Calculated properties

Crystal  Symmetry  Functional  Remark  Energy of mixing from Sc6Zn7 and Ti6Zn7 in the R-3m structure [meV/atom]
Sc₃Ti₃Zn₇  R3m  r2SCAN meta-GGA  doubtful  33.34